DFT results

At the N12 level, the (100) surface of YCuBi2 [P4/nmm] (9.0 Å film) shows a work function of 3.6 eV. At the r²SCAN level, the (110) surface of Mg4ZnIn5 [P4/mmm] (8.9 Å film) shows a work function of 4.0 eV. At the HSE level, the (100) face of Sc2MnRh3 [Cmmm] (6.5 Å film) shows a work function of 4.1 eV. At the r²SCAN+D3(BJ) level, the (11-20) face of Ti4SbN2S [P-6m2] (4.8 Å film) shows a work function of 3.8 eV. At the GGA-PBEsol level, the (010) face of Y3Au4Ga2 [C2/m] (6.8 Å film) shows a work function of 4.2 eV. According to vdW-DF-C09, the (010) face of double perovskite La2ZnIrO6 (8.6 Å film) has a work function of 4.4 eV. According to r²SCAN, a (100)-cut slab of PdAu4Ag3 (about 10 Å thick ({110} on the underlying tetragonal axes)) has a work function of 4.7 eV. At the r²SCAN level, the (001) face of LaZrTe3 [C2/m] (9.4 Å film) shows a work function of 4.5 eV. At the MGGAC level, a two-dimensional crystal of NiTeS [P3m1] (1 layer) (remark: doubtful) shows a work function of 4.7 eV. At the HSE level, the (100) surface of PtAg3 [I4/mmm] (4.0 Å film) shows a work function of 4.5 eV. According to r²SCAN, the (100) face of WMoCr [P4/nmm] (9.1 Å film) has a work function of 4.0 eV. According to r²SCAN+D4, the (100) face of CuZn2Al [I4/mmm] (7.5 Å film) has a work function of 4.5 eV. According to HISS, the (100) face of PtPdZn4 [C2/m] (12.2 Å film) (remark: doubtful) has a work function of 3.9 eV. At the HSE level, a neutral missing Ga atom (v_Ga) (site 7 of 8) in a sheet of Ga4Te2SeS (32-atom cell) (remark: doubtful) shows a work function of 5.7 eV. At the HSEsol+SOC level, a (101)-cut slab of BaMg (about 12 Å thick, with Sr for the outermost Ba) shows a work function of 2.7 eV. At the OFR2 level, the (110) face of IrGaGe2 [Cmcm] (10.7 Å film) shows a work function of 4.4 eV. At the GGA-PBEsol level, the (11-20) face of Ca2Zn2SiGe [P-6m2] (4.2 Å film) shows a work function of 3.3 eV. At the HSE level, the (111) face of Pd3Cu [Pm-3m] (11.0 Å film) shows a work function of 5.1 eV. At the HISS level, the (010) surface of ZrPt6Zn5 [Cmmm] (12.0 Å film) shows a work function of 4.7 eV. According to r²SCAN, the (100) surface of Ta3WMo [C2/m] (13.1 Å film) has a work function of 3.9 eV. At the HSE03 level, the (11-20) face of Sc4RhAu2Ag [R-3m] (4.7 Å film) shows a work function of 3.4 eV. At the GGA-PBEsol level, the (100) face of NiAl2 [I4/mmm] (10.0 Å film) shows a work function of 4.6 eV. According to HSE, the (101) face of CoPt5 [P4/mmm] (10.6 Å film) (remark: doubtful) has a work function of 5.1 eV. At the GGA-PBEsol level, a (001) film of ThCo (about 8 Å thick) shows a work function of 3.4 eV. At the rMS-RPBEl level, the (101) face of BaRh2B2 [I4/mmm] (11.0 Å film) shows a work function of 3.6 eV. At the r²SCAN+SOC level, the (100) face of Zr2ZnAl [I4/mmm] (4.3 Å film) shows a work function of 3.6 eV. At the GGA-PBEsol level, the (100) surface of Nb3Al2 [P4/mbm] (13.9 Å film) shows a work function of 4.3 eV. According to SG4, the (10-10) surface of CaBi [P63/mmc] (12.6 Å film) has a work function of 2.8 eV. At the GGA-PBEsol level, the (110) face of Y4RhNi [C2/c] (12.4 Å film) shows a work function of 3.3 eV. At the GGA-PBEsol level, the (100) face of Fe2Pt3 [Fdd2] (4.6 Å film) shows a work function of 5.4 eV. At the r²SCAN+rVV10 level, the (100) face of MgNi6In5 [C2/m] (19.6 Å film) shows a work function of 4.7 eV. At the HSE level, the (110) surface of V3Ru [Fm-3m] (6.3 Å film) shows a work function of 4.8 eV.